Simulation summary

When C28H34 (P-1) is calculated with r2SCAN+rVV10, the stiffness matrix element C11 is 13.5 GPa, the stiffness matrix element C12 is 9.2 GPa, the stiffness matrix element C13 is 11.2 GPa, the stiffness matrix element C22 is 19.2 GPa, the stiffness matrix element C23 is 13.4 GPa and the stiffness matrix element C33 is 16.4 GPa.
When MgAl3SiO9B (Pnma) is calculated with r²SCAN, the stiffness matrix element C11 is 251 GPa, the stiffness matrix element C12 is 55.9 GPa, the stiffness matrix element C13 is 76.7 GPa, the stiffness matrix element C22 is 297 GPa, the stiffness matrix element C23 is 130 GPa and the stiffness matrix element C33 is 349 GPa.
We ran r²SCAN on Mo5W (C2/m) and found that its stiffness matrix element C11 is 508 GPa, its stiffness matrix element C12 is 168 GPa, its stiffness matrix element C13 is 166 GPa, its stiffness matrix element C22 is 450 GPa, its stiffness matrix element C23 is 225 GPa and its stiffness matrix element C33 is 450 GPa.
When VNi5 (Cmmm) is calculated with r²SCAN, the stiffness matrix element C44 is 139 GPa, the stiffness matrix element C55 is 149 GPa and the stiffness matrix element C66 is 142 GPa.